Simulation summary

[r2SCAN meta-GGA] TiN (Fm-3m, No. 225), cleavage fracture on a (100) plane decorated with S_N substitutional defects, 2.79 S/nm² (1 per 4 in-plane primitive cells), charge-neutral cell, cleavage between planes 2.12 Å apart, Ti and N outermost on both faces, S in the intact crystal before cleaving: q_Bader(S) = -1.32 e, minimum S-Ti distance = 2.289 Å, length increase ΔL perpendicular to the sheet = 0.18 Å
[r2SCAN meta-GGA] molybdenite (MoS2) (P63/mmc, No. 194), V_Mo-Re_Mo associate, 2H stacking, cell parameters taken from experiment, defect charge -1: average net Bader charge of 2 sulfur atoms at a distance of 1.3 Å from the defect centre = -0.19 e, average net Bader charge of 2 sulfur atoms at a distance of 2.8 Å from the defect centre = -0.58 e, net Bader charge of one molybdenum atom located 2.9 Å from the centre of the defect = 1.21 e, average net Bader charge of 2 sulfur atoms at a distance of 3.0 Å from the defect centre = -0.59 e, average net Bader charge of 2 sulfur atoms at a distance of 3.6 Å from the defect centre = -0.59 e, average net Bader charge of 2 sulfur atoms at a distance of 3.8 Å from the defect centre = -0.58 e
[r2SCAN meta-GGA] m-HfO2, Li_i-S_O associate, charge +1, on the O site with 3 Hf at 2.04 to 2.14 Å, atom: S with 5 Hf at 2.37 to 3.27 Å, 7 O at 2.66 to 2.98 Å and 1 Li at 2.68 Å, part of the defect: S Bader charge q (ground state) = -1.13 e
[r2SCAN on r2SCAN+rVV10 geometries] clean h-La2O3(0001) surface, S atom (bonded to H and C, and to La of the surface) of intact adsorbed EtSH, 0.83 nm⁻² coverage (remark: at best metastable, as a reacted form is lower): ground-state q_Bader(S) = -0.04 e